With PBE+D3(BJ), we obtain for iridium ditelluride (#164) ((0001)-plane biaxial strain: +3%) a N(E) within ~0.2 eV of E_F of 0.614 states/eV per atom, an average Fermi velocity of 5.602 10⁵ m/s, an elastic strain energy of 20.85 meV atom⁻¹ and a mean in-plane stress (negative in compression) of 4.475 GPa.
With LDA (VWN), we obtain for the Mn-Rh-Sn compound Mn3Rh3Sn2 (#99) (fixed Mn3Fe3Sn2 cell) a N(E) within ~0.2 eV of E_F of 0.927 states/eV per atom, a spin polarisation near the Fermi level of 3.09 % and a largest local spin magnetic moment μ_spin of 2.299 Bohr magnetons.
With r2SCAN, we obtain for ZrVC2 (P4/mmm) a N(E) within ~0.2 eV of E_F of 0.457 states/eV per atom and an average Fermi velocity of 4.255 10⁵ m/s.
With PBE, we obtain for HfNbO4 (P-4m2) (at 1.5 GPa) a N(E) within ~0.2 eV of E_F of 0.663 states/eV per atom.
With r2SCAN, we obtain for the Cr-Re compound Cr3Re7 (#156) a N(E) within ~0.2 eV of E_F of 1.042 states/eV per atom.
Calculations on GeSiCSn (#25) (P = 4 GPa) with r2SCAN yield a N(E) within ~0.2 eV of E_F of 0.245 states/eV per atom and an average Fermi velocity of 8.913 10⁵ m/s.
Calculations on the Mn-Co-Ni compound Mn2CoNi (#10) with PBEsol yield a N(E) within ~0.2 eV of E_F of 1.623 states/eV per atom and an average Fermi velocity of 2.580 10⁵ m/s.
With PBE, we obtain for D03 Fe3Ga (Fm-3m) a N(E) within ~0.2 eV of E_F of 0.857 states/eV per atom, an average Fermi velocity of 2.722 10⁵ m/s, a spin polarisation near the Fermi level of -42.52 % and a largest local spin magnetic moment μ_spin of 2.367 Bohr magnetons. In experiments on Fe3Ga (Fm-3m), the ordered moment is 1.5 μB (for Fe, 298 K, site A).
With PBE, we obtain for the Mo-Ni compound Mo5Ni (#65) (P = 7.5 GPa) a N(E) within ~0.2 eV of E_F of 0.977 states/eV per atom.
With PBE, we obtain for the iron nickel oxide FeNi2O3 (#164) (remark: not the ground state) a N(E) within ~0.2 eV of E_F of 0.817 states/eV per atom, a spin polarisation near the Fermi level of -51.78 % and a largest local spin magnetic moment μ_spin of 3.628 Bohr magnetons.
Calculations on RuCo (R-3m) (+5.4% shear strain between [11-20] and [1-100]) with r2SCAN (remark: not the ground state) yield a N(E) within ~0.2 eV of E_F of 1.239 states/eV per atom, an average Fermi velocity of 4.123 10⁵ m/s, a spin polarisation near the Fermi level of -9.06 % and a largest local spin magnetic moment μ_spin of 1.865 Bohr magnetons.
With PBEsol, we obtain for MgLi6Zn (P4/mmm) a N(E) within ~0.2 eV of E_F of 0.458 states/eV per atom.
Calculations on Zr2S3Te (#156) with r2SCAN yield a N(E) within ~0.2 eV of E_F of 0.417 states/eV per atom.
With optB88-vdW, we obtain for NbNiSi4 (F222) (at 4 GPa) a N(E) within ~0.2 eV of E_F of 0.721 states/eV per atom.
With PBEsol, we obtain for the zinc germanide Zn3Ge2 (#127) (P = 8 GPa) a N(E) within ~0.2 eV of E_F of 0.358 states/eV per atom.
With PW91, we obtain for the titanium chromium antimonide TiCrSb2 (#164) (remark: doubtful) a N(E) within ~0.2 eV of E_F of 0.673 states/eV per atom, an average Fermi velocity of 2.381 10⁵ m/s, a spin polarisation near the Fermi level of 5.66 % and a largest local spin magnetic moment μ_spin of 3.075 Bohr magnetons.
With PBE+D3(BJ), we obtain for the lutetium niobium selenide LuNbSe4 (#187) ((0001)-plane biaxial strain: -1%) a N(E) within ~0.2 eV of E_F of 1.019 states/eV per atom, an elastic strain energy of 1.524 meV atom⁻¹ and a mean in-plane stress (negative in compression) of -1.288 GPa.
With LAK, we obtain for TaMoSe2Te2 (#156) a N(E) within ~0.2 eV of E_F of 0.464 states/eV per atom.
With PBE, we obtain for the niobium aluminum nitride NbAlN2 (#164) ((0001)-plane biaxial strain: -2.4%) a N(E) within ~0.2 eV of E_F of 0.230 states/eV per atom, an elastic strain energy of 23.11 meV atom⁻¹ and a mean in-plane stress (negative in compression) of -16.58 GPa.
With PBEsol, we obtain for the niobium zirconium tin sulfide NbZrSnS6 (#156) a N(E) within ~0.2 eV of E_F of 0.250 states/eV per atom.
With MS2, we obtain for B2 AgLa a N(E) within ~0.2 eV of E_F of 1.027 states/eV per atom and an average Fermi velocity of 4.663 10⁵ m/s.
Calculations on HfSeTe (#187) with r2SCAN yield a N(E) within ~0.2 eV of E_F of 0.236 states/eV per atom.
With LAK, we obtain for the Ag-Cu-Pd-Sn compound AgCuPdSn (#216) a N(E) within ~0.2 eV of E_F of 0.288 states/eV per atom and an average Fermi velocity of 11.66 10⁵ m/s.
Calculations on Cd2AsCl (#187) with PBEsol yield a N(E) within ~0.2 eV of E_F of 0.306 states/eV per atom and an average Fermi velocity of 4.180 10⁵ m/s.
Calculations on the tantalum vanadium selenide TaVSe5 (#107) with PBE yield a N(E) within ~0.2 eV of E_F of 0.571 states/eV per atom, a spin polarisation near the Fermi level of 35.49 % and a largest local spin magnetic moment μ_spin of 0.913 Bohr magnetons.
Calculations on WAs2 (I4/mmm) with r2SCAN yield a N(E) within ~0.2 eV of E_F of 0.615 states/eV per atom and an average Fermi velocity of 5.847 10⁵ m/s.
With PBEsol, we obtain for a two-dimensional structure of vanadium molybdenum sulfide VMo2S6 a N(E) within ~0.2 eV of E_F of 0.334 states/eV per atom, a spin polarisation near the Fermi level of 45.37 % and a largest local spin magnetic moment μ_spin of 0.324 Bohr magnetons.
With LDA, we obtain for Ni3CoGe2Si2 (#6) ((001)-plane biaxial strain: -0.75%) a N(E) within ~0.2 eV of E_F of 0.310 states/eV per atom.
Calculations on the W-Ir-Al compound WIr2Al (#225) with PBEsol yield a N(E) within ~0.2 eV of E_F of 1.359 states/eV per atom and an average Fermi velocity of 2.653 10⁵ m/s.
With PBE, we obtain for Ge2C (Imma) a N(E) within ~0.2 eV of E_F of 0.358 states/eV per atom.
With PBE, we obtain for the Mg-Cd-Pb compound Mg2CdPb (#25) (biaxially strained by -3% in the (100) plane, cell otherwise fixed) (remark: doubtful: the k-mesh, or the interpolation on it, may be too coarse) a N(E) within ~0.2 eV of E_F of 0.354 states/eV per atom and an average Fermi velocity of 9.713 10⁵ m/s.
Calculations on Ni2Co2SiGe (#156) (P = 2.5 GPa) with PBE yield a N(E) within ~0.2 eV of E_F of 0.760 states/eV per atom and a largest local spin magnetic moment μ_spin of 0.001 Bohr magnetons.